{"formula": "Na2Cr2AsS6", "sg": "C2/m, monoclinic", "xc": "r2SCAN", "average Bader volume of Na [Å³]": 9.4, "average Bader volume of Cr [Å³]": 9.6, "average Bader volume of As [Å³]": 13.5, "average Bader volume of S [Å³]": 27.3}
{"formula": "LaAg2GaSn", "sg": "P4/nmm", "xc": "r2SCAN", "reflectivity at 450 nm [%]": 46, "reflectivity at 550 nm [%]": 51, "reflectivity at 633 nm [%]": 52, "reflectivity at 650 nm [%]": 52}